Computed values

When an Al atom (bonded to 3 Cl, and to O of the surface) of intact adsorbed AlCl3 on hydroxylated α-Al<sub>2</sub>O<sub>3</sub>(0001) slab carrying 15.3 bridging OH groups per square nanometer of surface (coverage 0.73 per nm²) is calculated with PBEsol ΔSCF on r2SCAN+rVV10 geometries (remark: not checked against measurements), the Al 2p3/2 core-level shift with respect to Al bound to 3 Cl atoms in gaseous AlCl<sub>3</sub> is -3.02 eV.